At the GGA-PBEsol level, Pb3HgVP4 (lead mercury vanadium phosphide) (space group P-43m) (pressure: 2 GPa) shows a length of lattice vector a of 6.144 Å, a calculated density of 7.140 g cm⁻³, a mean distance to the closest neighbouring atom of 2.521 Å, a shortest V–neighbor distance in the first coordination shell of 2.222 Å, a maximum distance from V to its first-shell neighbors of 2.222 Å and a (V − V_0)/V_0 of -3.376 %.

According to GGA-PBE, La12Co6Pb intermetallic (space group Im-3) has a length of lattice vector a of 10.20 Å.

At the GGA-PBE level, Fe2GaO4 (iron gallium oxide) (space group Imma) shows a length of lattice vector a of 5.833 Å, a unit cell dimension b of 6.031 Å, a c lattice constant of 8.520 Å, a calculated density of 5.438 g cm⁻³, a mean distance to the closest neighbouring atom of 1.963 Å and a shortest O–neighbor distance in the first coordination shell of 1.905 Å.

At the PBE+D3(BJ) level, SbGaSe2Te (space group Cm) shows a length of lattice vector a of 18.76 Å, a unit cell dimension b of 3.947 Å, a c lattice constant of 6.916 Å, a calculated density of 6.233 g cm⁻³, a mean distance to the closest neighbouring atom of 2.725 Å and a β (conventional cell) of 96.89 deg.